LAK with a full core hole on r2SCAN geometries run on In-Ga-Zn oxide (amorphous, 4:1:1 metal atomic ratio), O atom (of a hydroxyl; neighbours Ga at 1.98 Å (which has 4 O), Zn at 2.05 Å (4 O), In at 2.23 Å (6 O); H at 1.023 Å; 1.02 Å from the defect) at interstitial H (charge +1; as a hydroxyl; nearest metals Zn at 2.4 Å, Ga at 2.5 Å, In at 2.6 Å, In at 2.8 Å and In at 2.9 Å), 1 eV smearing, energy calibration from the experimental ZnO peak position (remark: not checked against measurements; a learned potential made the glass) finished: cross section at the 1st of 3 maxima in the O K-edge NEXAFS spectrum = 0.93 Mb, X-ray absorption cross-section σ at the 2nd of 3 O K-edge peaks = 1.06 Mb, photoabsorption cross-section σ at the 3rd of 3 O K-edge peaks = 1.31 Mb